{"formula": "FeCu2Na3O6", "sg": "C2/m", "xc": "Meep, on r2SCAN+U with the gap of HSE06", "wire-grid extinction ratio at 248 nm [dB]": 10.2, "wire-grid transmittance at 248 nm [%]": 42}
{"formula": "VHfBr6", "sg": "P-31m", "xc": "Meep, on r2SCAN+U with the gap of HSE06", "wire-grid extinction ratio at 248 nm [dB]": 14.2, "wire-grid transmittance at 248 nm [%]": 61}
{"formula": "beta-manganese monoboride", "case": "gap: HSE06, wavelength: 248, period: 100, width: 30, height: 150", "xc": "an index that was given by hand", "remark": "with an index that was given by hand", "wire-grid extinction ratio at 248 nm [dB]": 29.0, "wire-grid transmittance at 248 nm [%]": 51, "film's refractive index n at 248 nm": 1.84, "film's extinction coefficient k at 248 nm": 2.90}
{"formula": "Ag2RuSc3", "sg": "Cmmm", "xc": "Meep, on r2SCAN", "wire-grid extinction ratio at 248 nm [dB]": 24.5, "wire-grid transmittance at 248 nm [%]": 46}